Computed values

loss of one H atom from adsorbed CH₃C(CH₂)CC(CH₂)CH₃ to the Ru(101̄1) surface, leaving CH₃C(CH)CC(CH₂)CH₃* and H*; rev-vdW-DF2; carbon-hydrogen distance in the activated complex (bond being broken) 1.58 Å; magnitude of the imaginary frequency at the transition state in the rigid-slab approximation 833 cm⁻¹; Q_ads^TS (Bader, net) -0.76 e; ZPE difference between transition state and initial state -0.11 eV
W(NtBu)2(NMe2)2 adsorbed on α-cristobalite SiO2(101) with 2.4 OSiMe3 and 2.4 OH per nm², coverage 0.61 per nm², intact; HSE06-D3//r2SCAN+rVV10 (remark: not checked against measurements; one of several forms of this termination); binding energy to the surface (negative if bound) -0.92 eV
θ-CuAl₂ symmetric tilt grain boundary (101)[010] with substitutional Ag on Al sites, 1.08 solute atoms per nm²; r2SCAN meta-GGA (remark: a lower structure of the clean boundary exists); nearest-neighbor Ag-Cu distance (shortest) 2.61 Å; nearest-neighbor Ag-Al distance (shortest) 2.82 Å; normal expansion relative to the clean grain boundary 0.02 Å
the gas-phase reaction AlMe2(iPr-amd) → AlMe2 + iPr-amd, iPr-amd: N,N'-diisopropylacetamidinato; a collision-limit estimate on CCSD(T)//PBE0-D3(BJ) (remark: not checked against measurements); log₁₀ of the upper-bound high-pressure-limit rate coefficient in s⁻¹ at 200 °C -36.1; log₁₀ of the upper-bound high-pressure-limit rate coefficient in s⁻¹ at 300 °C -26.2; log₁₀ of the upper-bound high-pressure-limit rate coefficient in s⁻¹ at 400 °C -19.3